Computed values

## film of Fm$\bar{3}$m LaBi (100) on Fm$\bar{3}$m K$_2$O (110)
r2SCAN+rVV10 with HSE06 band edges results
remark: this method failed a lab check: a barrier's change between two metals on one substrate
n-type Schottky barrier: 1.06 eV
p-type Schottky barrier: 2.15 eV

## film of P6$_3$/mmc La (0001) on P6$_3$mc BeO (11$\bar{2}$0)
r2SCAN+rVV10 with HSE06 band edges results
remark: this method failed a lab check: a barrier's change between two metals on one substrate
n-type Schottky barrier: 4.02 eV
p-type Schottky barrier: 5.58 eV

## In on SiGe (001)
r2SCAN with HSE06 band edges results
n-type Schottky barrier: 0.786 eV
p-type Schottky barrier: 0.248 eV

## film of Fm$\bar{3}$m Th (100) on Fm$\bar{3}$m MgO (100)
r2SCAN+rVV10 with HSE06 band edges results
remark: this method failed a lab check: a barrier's change between two metals on one substrate
n-type Schottky barrier: 2.12 eV
p-type Schottky barrier: 4.57 eV

## Pb (111)/MgF$_2$ (110) stack
r2SCAN+rVV10 with HSE06 band edges results
n-type Schottky barrier: 2.28 eV

## film of P4/mbm Mo$_3$B$_2$ (201) on Fm$\bar{3}$m MgO (100)
r2SCAN+rVV10 with HSE06 band edges results
remark: this method failed a lab check: a barrier's change between two metals on one substrate
n-type Schottky barrier: 3.40 eV
p-type Schottky barrier: 3.29 eV

## Cu (111)/ZrSe$_2$ monolayer contact
r2SCAN+rVV10 with HSE06 band edges results
remark: this method failed a lab check: a barrier's change between two contacts, against spectra
n-type Schottky barrier: 0.222 eV
p-type Schottky barrier: 0.820 eV

## amorphous Al$_{0.5}$La$_{0.5}$O$_{1.09}$N$_{0.27}$/4H-SiC
r2SCAN with hybrid band edges results
remark: a learned potential made the glass; this method failed a lab check: barrier for electrons
ΔE$_c$ (insulator relative to the semiconductor): 0.829 eV

## Cr (110)/phosphorene monolayer contact
r2SCAN+rVV10 with HSE06 band edges results
remark: the sheet didn't stay whole; this method failed a lab check: a barrier's change between two contacts, against spectra
n-type Schottky barrier: 0.569 eV
p-type Schottky barrier: 0.948 eV

## film of I4/mcm Hf$_2$Si (101) on P$\bar{3}$m1 SrMg$_2$As$_2$ (10$\bar{1}$1)
r2SCAN+rVV10 with HSE06 band edges results
remark: this method failed a lab check: a barrier's change between two metals on one substrate
n-type Schottky barrier: 0.473 eV
p-type Schottky barrier: 1.38 eV

## film of Pm$\bar{3}$m LaB$_6$ (111) on Fm$\bar{3}$m Li$_2$S (111)
r2SCAN+rVV10 with HSE06 band edges results
remark: this method failed a lab check: a barrier's change between two metals on one substrate
n-type Schottky barrier: 2.18 eV
p-type Schottky barrier: 2.14 eV

## film of Pm$\bar{3}$n Nb$_3$Pt (110) on P$\bar{3}$m1 Mg$_3$Nb$_6$O$_{11}$ (11$\bar{2}$0)
r2SCAN+rVV10 with HSE06 band edges results
remark: this method failed a lab check: a barrier's change between two metals on one substrate
n-type Schottky barrier: 0.520 eV
p-type Schottky barrier: 0.662 eV

## Be on BAs (110)
r2SCAN with HSE06 band edges results
remark: this method failed a lab check: a barrier's change between two contacts on one III–V crystal; this method failed a lab check: a barrier's change between two nitrides or other such compounds on Si or Ge
n-type Schottky barrier: 1.24 eV
p-type Schottky barrier: 0.524 eV

## VGe$_2$ on SiGe (001)
r2SCAN with HSE06 band edges results
n-type Schottky barrier: 0.685 eV
p-type Schottky barrier: 0.349 eV

## Y on Si(111)
r2SCAN with HSE06 band edges results
n-type Schottky barrier: 0.0934 eV
p-type Schottky barrier: 1.03 eV
measured: Y on Si: Schottky barrier for electrons 0.4 eV (n-type), Schottky barrier for holes 0.7 eV (p-type)

## P-6m2 MoC(10-10) on Pm-3m BaSnO3(100)
r2SCAN+rVV10 with HSE06 band edges results
remark: this method failed a lab check: a barrier's change between two metals on one substrate
n-type Schottky barrier: -0.121 eV
p-type Schottky barrier: 2.71 eV

## film of Fm$\bar{3}$m Pt (110) on Cmcm Sr$_2$Ta$_2$O$_7$ (010)
r2SCAN+rVV10 with HSE06 band edges results
remark: this method failed a lab check: a barrier's change between two metals on one substrate
n-type Schottky barrier: 0.505 eV
p-type Schottky barrier: 3.85 eV

## ZrSi2 on CdSe(10-10)
r2SCAN with HSE06 band edges results
remark: this method failed a lab check: a barrier's change between two contacts on one III–V crystal; this method failed a lab check: a barrier's change between two nitrides or other such compounds on Si or Ge
n-type Schottky barrier: -0.236 eV
p-type Schottky barrier: 1.65 eV

## Mo (100)/InSe monolayer contact
r2SCAN+rVV10 with HSE06 band edges results
remark: the sheet didn't stay whole; this method failed a lab check: a barrier's change between two contacts, against spectra
n-type Schottky barrier: 1.05 eV
p-type Schottky barrier: 1.36 eV

## Fm-3m Au(110) on Cmcm Sr2Ta2O7(010)
r2SCAN+rVV10 with HSE06 band edges results
remark: this method failed a lab check: a barrier's change between two metals on one substrate
n-type Schottky barrier: 1.26 eV
p-type Schottky barrier: 3.09 eV

## amorphous Al$_{0.7}$P$_{0.3}$O$_{1.8}$/GaN
r2SCAN with hybrid band edges results
remark: a learned potential made the glass; this method failed a lab check: barrier for electrons
ΔE$_c$ (insulator relative to the semiconductor): 3.32 eV

## film of P6$_3$/mmc Cd (0001) on Ia$\bar{3}$ Y$_2$O$_3$ (110)
r2SCAN+rVV10 with HSE06 band edges results
remark: this method failed a lab check: a barrier's change between two metals on one substrate
n-type Schottky barrier: 2.10 eV
p-type Schottky barrier: 3.58 eV

## film of P6/mmm TiB$_2$ (0001) on P6$_3$mc AlN (10$\bar{1}$0), fit 3
r2SCAN+rVV10 with HSE06 band edges results
remark: this method failed a lab check: a barrier's change between two metals on one substrate
n-type Schottky barrier: 2.36 eV
p-type Schottky barrier: 3.29 eV

## monolayer HfS2 on Ag(110)
r2SCAN+rVV10 with HSE06 band edges results
remark: this method failed a lab check: a barrier's change between two contacts, against spectra
n-type Schottky barrier: 0.244 eV
p-type Schottky barrier: 1.81 eV

## film of P6$_3$/mmc Ti (10$\bar{1}$0) on P$\bar{3}$m1 BaMg$_2$Sb$_2$ (10$\bar{1}$1)
r2SCAN+rVV10 with HSE06 band edges results
remark: this method failed a lab check: a barrier's change between two metals on one substrate
n-type Schottky barrier: 0.195 eV
p-type Schottky barrier: 0.971 eV

## I4/mmm In(101) on Fm-3m ThO2(111)
r2SCAN+rVV10 with HSE06 band edges results
remark: this method failed a lab check: a barrier's change between two metals on one substrate
n-type Schottky barrier: 2.39 eV
p-type Schottky barrier: 3.64 eV

## amorphous Al$_{0.7}$Nb$_{0.3}$O$_{1.8}$/GaN
r2SCAN with hybrid band edges results
remark: a learned potential made the glass; this method failed a lab check: barrier for electrons
ΔE$_c$ (insulator relative to the semiconductor): 1.50 eV

## film of Fm$\bar{3}$m TiN (100) on I4/mmm Ba$_2$SnO$_4$ (001)
r2SCAN+rVV10 with HSE06 band edges results
remark: this method failed a lab check: a barrier's change between two metals on one substrate
n-type Schottky barrier: 0.00446 eV
p-type Schottky barrier: 4.42 eV

## film of P$\bar{3}$m1 TiSe$_2$ (0001) on R$\bar{3}$m CdCl$_2$ (0001)
r2SCAN+rVV10 with HSE06 band edges results
remark: this method failed a lab check: a barrier's change between two metals on one substrate
n-type Schottky barrier: 1.36 eV
p-type Schottky barrier: 3.50 eV

## WSi$_2$ (110)/GeSe monolayer contact
r2SCAN+rVV10 with HSE06 band edges results
remark: this method failed a lab check: a barrier's change between two contacts, against spectra
n-type Schottky barrier: 0.725 eV
p-type Schottky barrier: 1.14 eV

## Cr(110) on HfO2(100) (polar orthorhombic hafnia structure)
r2SCAN+rVV10 with HSE06 band edges results
n-type Schottky barrier: 1.84 eV

## Fd-3m LaNi2(111) on F-43m AlSb(111)A, fit 3
r2SCAN+rVV10 with HSE06 band edges results
remark: this method failed a lab check: a barrier's change between two metals on one substrate
n-type Schottky barrier: 0.715 eV
p-type Schottky barrier: 0.839 eV